Computed values

Compound & Space group & Case & Theory & Remark & Result \\
\hline
Nd$_{2}$MnReSn$_{2}$ intermetallic & P$\bar{4}$m2 & - & BEEF-vdW & doubtful & total magnetic moment per atom 1.65 μB/atom \\
cubic perovskite NaTaO$_{3}$ & - & - & DFT (LDA) & doubtful & harmonic average of the effective mass of holes over crystal directions 1.582 m0 \\
Ti$_{4}$InCN$_{2}$ & P$\bar{6}$m2 & with the lattice vectors of Ti$_{4}$AlCN$_{2}$ & DFT-PBEsol & - & calculated bandgap energy 0.00 eV \\
CaMg intermetallic & Pm$\bar{3}$m & - & HSE12s+SOC & - & C$_{44}$ 26.67 GPa; Poisson's ratio from the Hill-averaged bulk and shear moduli 0.247; v$_{L}$ (polycrystal) 5.204 km s⁻¹; v$_{t}$ (polycrystal) 3.016 km s⁻¹; Debye temperature (elastic) 313.8 K \\